Formula; Space group; Case; Method; Remark; Result
O₇PV₃; -; slab model of the (112̄0) surface, thickness: approx. 8 Å, indexing: ordered cell, substitution: Mn for outermost V; PBEsol; -; largest spin moment on one atom 4.039 μB
S₃SbSc₄; P6₃/mmc; As(Sb), on 1 of 6 sublattice sites; HSE06; -; density of states within about 0.4 eV of the Fermi level 0.376 states/eV per atom
CaMn2NP; Cmcm; (100) surface, 3.6 Å film; PBEsol; -; work function 3.6 eV
AlCuNi₂; I4̄m2; -; r2SCAN; -; "lattice constant a 3.566 Å; lattice constant c 7.115 Å; density 7.631 g/cm³; mean distance to the nearest neighbour 2.519 Å; shortest distance between two atoms 2.519 Å"
Ba2LaTaO6; R-3; Ca substituting for La, 1 in 4; RS-DDH; -; "computed widest gap near the Fermi level 4.750 eV; computed gap between filled and empty levels 0.781 eV; net spin moment of the cell 1 μB; largest spin moment on one atom 0.160 μB"
(010) CuGeP₃Si surface; Cm; 3.7-Å-thick slab; r2SCAN; -; ionization potential 5.4 eV
(010) C₄HfMoZr₂ surface; C2/m; 4.8-Å-thick slab; HSE06; -; computed band gap 0.0 eV
(010) BrClHTl surface; Cm; 12.5-Å-thick slab; r2SCAN; doubtful: it includes the strain energy of another functional's geometry; surface energy 0.1 J/m2